Computed values

ωB97M-V//ωB97X-D3(BJ) run on gas-phase dissociation GeMeI → GeI + CH3 (remark: not checked against measurements) finished: dissociation energy at 0 K = 2.63 eV
DD-r²SCAN run on monoclinic HfO2 in P21/c, vacancy of O, on the O site with 3 Hf neighbours at a mean 2.08 Å, net spin 0 μB at charge +2 and 1 μB at charge +1 (remark: the host also self-traps holes; such values missed their lab check) finished: vertical emission energy for recombination of a valence band hole with the defect in charge state +1 = 2.75 eV, vertical optical ionization energy, hole to the valence band, initial charge state +2 = 5.36 eV
a collision-limit estimate on PBE0-D3(BJ) run on gas-phase reaction PdMe2(cod) → PdMe2 + cod, cod: 1,5-cyclooctadiene (remark: not checked against measurements) finished: log10 of an upper bound on the high-pressure rate constant in s⁻¹ at 200 °C = 2.4, log10 of an upper bound on the high-pressure rate constant in s⁻¹ at 300 °C = 5.4, log10 of an upper bound on the high-pressure rate constant in s⁻¹ at 400 °C = 7.4
DLPNO-CCSD(T)/CBS//B3LYP-D4 plus ωB97M-V/SMD solvation with no outer waters run on 1:1 complex formation in water (TaF4(OH)(H2O) + HF ⇄ TaF5(H2O)2) (remark: not checked against measurements, and ωB97M-V/SMD's mean absolute error on binding constants is 8.1 log units) finished: log10(Keq) at T = 25 °C = -0.5
r²SCAN+rVV10 run on perovskite-phase PbTiO3, biaxially strained (001) film, ε = -2%, space group P4mm, pseudo-cubic frame with a ≤ b (remark: not checked against measurements) finished: unit-cell dimension a = 3.906 Å, lattice parameter b = 3.906 Å, c = 4.135 Å, V/f.u. = 63.10 Å3, mean angle subtended at a shared anion by adjacent octahedral cations = 167.5 degrees
r²SCAN run on amorphous Ga-Zn-O with Ga:Zn = 5:1, Ga atom (bonded to 4 O at 1.80 to 1.89 Å) (the lower in coupling of 2 such), defect-free, melt-quenched sample 2 (remark: such values missed their lab check; a learned potential made the glass) finished: ⁷¹Ga quadrupole coupling C_Q (eQV_zz/h) = -16.9 MHz, asymmetry parameter η of the electric field gradient tensor = 0.80
transition-state theory on r²SCAN+rVV10 run on amorphous SiO2 with 4.1 OH/nm², (benzene)(1,3-cyclohexadiene)ruthenium adsorbed on a full inhibitor layer of acetic acid (bound by AcOH + OH* → C2H3O2* + H2O; 3.4 per nm²), less one molecule per cell,, 1.45 nm² supercell (remark: not checked against measurements; one patch of a glass that a learned potential made; the slab has a lower form; with estimated vibrations) finished: Arrhenius desorption activation energy of the intact molecule at 250 °C = 0.63 eV, log10 of the prefactor of molecular desorption in s⁻¹ at 250 °C = 17.9, log10 of the rate constant for non-dissociative desorption in s⁻¹ at 150 °C = 10.4, log10 of the rate constant for non-dissociative desorption in s⁻¹ at 250 °C = 11.8, log10 of the rate constant for non-dissociative desorption in s⁻¹ at 350 °C = 12.8
r²SCAN+rVV10//rev-vdW-DF2 run on reaction Pt(MeCp)(CH3)3* → Pt(cyclo[C(CH2)CHCHCHCH])(CH3)3* + H* on Si-terminated PtSi(011) (axes b < a < c) (remark: the same calculation in rev-vdW-DF2 missed its lab check) finished: transition-state energy relative to the adsorbed reactant = 0.82 eV, apparent activation barrier, referenced to the gas-phase reactant = -0.44 eV
r²SCAN + Boltzmann transport (3- and 4-phonon and isotope scattering) run on 3C-SiC in F-43m, cubic, RTA solution of the Boltzmann transport equation at 300 K finished: phonon mean free path Λ corresponding to a normalized cumulative thermal conductivity of 10% = 71 nm, phonon mean free path Λ corresponding to a normalized cumulative thermal conductivity of 50% = 580 nm, phonon mean free path Λ corresponding to a normalized cumulative thermal conductivity of 90% = 17000 nm
rev-vdW-DF2 run on Ru(C6H6)(chd)* → Ru(C6H6)* + chd* on the Ru(0001) surface, chd: 1,3-cyclohexadiene (remark: this method puts whole depositions too far uphill) finished: reaction energy at infinite separation of the adsorbed species = -2.25 eV
r²SCAN+rVV10 run on organosilicate glass (SiCOH) with 25% of its bridges as Si-CH2-Si (Si32C16O48H32 model), one HF molecule, static geometry at the minimum-energy site of one simulation cell, centre 2.38 Å from the closest atom of the guest-free glass, closest contact H···O = 1.61 Å (remark: the glass is a bond-switching model) finished: q_Bader(molecule) = -0.06 e, molecular bond length = 0.963 Å, maximum atomic displacement of the glass = 0.07 Å, glass-network distortion energy ΔE_dist = 0.07 eV
B3LYP-D4/C-PCM with no outer waters run on [SnCl3(OH)(H2O)2](aq), geometry: octahedral, multiplicity: 1 finished: distance from the most positive H to its bonded O atom = 0.974 Å, zero-point energy = 172.1 kJ/mol, ligancy of Sn = 6
binary-encounter-Bethe (BEB) theory on Hartree-Fock orbitals with an ωB97M-V threshold run on gaseous BCl2I, name: dichloroiodoborane (remark: not checked against measurements) finished: electron-impact TICS at 70 eV = 12.4 Å², electron-impact TICS at 100 eV = 11.7 Å², electron-impact TICS at 200 eV = 8.87 Å², electron-impact TICS at 500 eV = 5.00 Å², electron-impact TICS at 1000 eV = 2.98 Å²
r²SCAN on r²SCAN+rVV10 geometries run on clean (110) surface of molybdenum, adsorbed product of the step MoCl4* → MoCl3* + Cl* (earlier: MoCl5 dissociates at its bond to Cl), areal coverage of 0.89 per square nanometer (remark: the product may have lower forms) finished: Φ_(surface+adsorbate) = 4.34 eV
LAK on r²SCAN geometries run on amorphous In-Ga-Zn-O (In:Ga:Zn = 1:1:2), O atom (bonded to 2 In and 2 Zn; 3.08 Å from the defect) at an O vacancy holding one H (charge +1; as H on metal; the missing O was bonded to 1 In and 2 Zn; nearest metals Zn at 1.8 Å, Zn at 1.9 Å, In at 2.8 Å, Zn at 2.8 Å and Zn at 3.3 Å) (remark: such values missed their lab check; a learned potential made the glass; the sign means little, as η is near 1) finished: ¹⁷O quadrupolar coupling constant C_Q = -1.99 MHz
HSE06 (partly with r²SCAN force constants) + T-matrix and Boltzmann transport run on ZnInGaO4 in R3m, Li on Zn's site, ordered model, charge -1, no free-carrier scattering, 1e20 defects/cm³ (remark: the same calculation in r2SCAN missed its lab check on dopants that give free carriers; the real, disordered material conducts heat much less well) finished: average defect scattering rate of 0.5 THz phonons from mass contrast alone = 0.0037 ns⁻¹, average defect scattering rate of 1 THz phonons from mass contrast alone = 0.059 ns⁻¹, average defect scattering rate of 1.5 THz phonons from mass contrast alone = 0.29 ns⁻¹, average defect scattering rate of 2 THz phonons from mass contrast alone = 0.93 ns⁻¹, average defect scattering rate of 3 THz phonons from mass contrast alone = 9.2 ns⁻¹, average defect scattering rate of 4 THz phonons from mass contrast alone = 25 ns⁻¹
r²SCAN+rVV10 run on Lu-substituted AlN in the layered hexagonal phase, kept flat, with Lu at 4.17% cation-site occupancy, σ = 0, single SQS configuration, Al46Lu2N48 finished: effective coordination number around Al = 4.7, mean bond length of aluminum atoms = 1.950 Å, effective coordination number around Lu = 4.9, mean bond length of lutetium atoms = 2.144 Å, effective coordination number around N = 4.6, mean bond length of nitrogen atoms = 1.955 Å
PBEsol on r²SCAN geometries run on excess Na atom in non-crystalline TeO2, charge q = +1, average of all cells (remark: not checked against measurements; a learned potential made the glass) finished: migration barrier over 10 Å from the lowest-energy site = 1.21 eV
PBEsol ΔSCF on r²SCAN+rVV10 geometries run on adsorbate-free Si(100) with buckled Si-Si dimers in a p(2×2) arrangement, C atom (in C4H10AlO; bonded to 3 H and C; one of 2 alike) of reacted AlMe2(OiPr) (split into C4H10AlO (on Si) and CH3 (on Si)), areal coverage of 0.85 per square nanometer (remark: not checked against measurements; other products may be lower) finished: C 1s binding energy minus that of C bonded to 3 H and one C in gaseous AlMe2(OiPr) = 0.00 eV
PW6B95-D3(BJ)//ωB97X-D3(BJ) run on bimolecular gas-phase addition step HCl + MoO2I2 → MoO(OH)ClI2 (remark: not checked against measurements) finished: reaction enthalpy ΔHr (298 K) = -1.9 kJ/mol
r²SCAN+rVV10 run on amorphous GeS2, one H2 molecule, at one cell's bottleneck, centred 2.71 Å from the nearest atom of the undisturbed glass, closest contact H to S 2.71 Å (remark: not checked against measurements; a learned potential made the glass) finished: activation energy of permeability (peak of the lowest-barrier path across the glass, gas-phase reference) = 0.12 eV, Ea for diffusion (highest transition state on the easiest route through the glass vs. the most stable site) = 0.23 eV, ΔZPE (permeation barrier) = 0.09 eV
r²SCAN run on amorphous In-Ga-O with In:Ga = 1:2, O atom (neighbours Ga at 1.83 Å (which has 4 O), Ga at 1.98 Å (4 O), In at 2.08 Å (6 O); 3.77 Å from the defect) at interstitial H (charge -1; as H on metal; nearest metals Ga at 1.8 Å, In at 1.9 Å, In at 2.7 Å, Ga at 2.9 Å and Ga at 3.4 Å) (remark: not checked against measurements; a learned potential made the glass; usually not the lowest form at this charge; without the cell's charged background, about 0.2 eV higher per unit of positive charge; with the core hole its sign may differ) finished: O 1s binding energy shift in the initial-state approximation, relative to the O mean in the pristine film = -0.33 eV, initial-state chemical shift of the O 1s XPS binding energy from the same atom's defect-free value = -0.33 eV
r²SCAN+rVV10 run on CH3 on beta-Si3N4 (0001) having 6.0 NH2/nm² plus 6.0 NH/nm², intact molecule, surface coverage 0.67 nm^-2 (remark: not checked against measurements) finished: binding energy to the surface (negative if bound) = -0.15 eV
PBEsol on r²SCAN+rVV10 geometries run on Y_Hf–V_O pair at the 180° domain wall lying in the (010) plane of the polar o-phase (Pca2₁) of HfO2, Pbca-like DW, reversed tetragonal mode, in-register polar layers, q = +1, pair at nonpolar parent positions (0, 0, 0) and (-0.25, -0.25, 0.25), O site (CN = 3), ADW = 53 Å² per pair, DW motion via the through-cation-plane O path (remark: not checked against measurements) finished: domain-wall propagation barrier in the absence of the defect, at equal wall area = 0.806 eV
GGA-PBEsol run on zinc-blende GaAs in F-43m, Cd on Ga's site, charge -1 finished: direction-independent on-site spring constant k of cadmium = 7.4 eV/Å²
r²SCAN+rVV10 run on Al,Ga-codoped t-Hf0.5Zr0.5O2 (P42/nmc) with 3.12% Al and 3.12% Ga on the cation sublattice and 1.56% of O sites vacant for charge compensation, σ = 0, single SQS configuration, Hf15Zr15AlGaO63 (remark: not checked against measurements; the tetragonal cell is distorted, and is tetragonal only on average; the atoms moved further after the cell was relaxed, which leaves some stress) finished: calculated VBM–CBM gap (counting any defect levels) = 4.63 eV
r²SCAN run on wurtzite AlN with Zn on 4.17% of the cation sites and Hf on 4.17% of the cation sites, stress-free, one quasi-random Al44Zn2Hf2N48 cell (remark: the same calculation in r2SCAN+rVV10 missed its lab check) finished: electromechanical coupling factor kt² = 7.5 %
LDA run on polar orthorhombic (Pca2_1) Hf0.5Zr0.5O2, V on 12.5% of cation sites, compensating cation vacancies on 3.12% of cation sites, stress-free, one Zr14Hf13V4O64 SQS, monodomain, 1 = long axis, 3 = polarization direction with fluorite as the nonpolar reference (remark: not checked against measurements) finished: clamped-film piezoelectric coefficient d33,f along c = -7.32 pm/V
LDA run on Ruddlesden-Popper form of Sr3Ti2O7, (001) film at -2% biaxial strain, space group Ccce (remark: not checked against measurements) finished: calculated VBM–CBM gap = 2.16 eV
GGA-PBEsol run on Cu in Fm-3m, cubic, substitutional Ir (Cu site) at the 1/2⟨110⟩ dislocation of edge character, dislocation with b = 1/2⟨110⟩ lying along ⟨112⟩ in the (111) slip plane, defect–image distance 8.7 Å along the line finished: bulk value of the shortest Ir bond length = 2.55 Å, Lowdin charge of Ir, bulk = -0.47 e
r²SCAN+rVV10 run on one V atom on defect-free freestanding single-layer 1T-HfSe2 (remark: not checked against measurements) finished: barrier to cross the sheet from its landing position = 2.24 eV
r²SCAN run on cubic In2O3, hydrogen-fluorine pair (H_i–F_i), charge state 0 (remark: such values missed their lab check, which had only other elements) finished: initial-state shift in In 3d core-electron binding energy (ΔCEBE) from its perfect-crystal value, for a single atom 5.9 Å from the defect center = -0.18 eV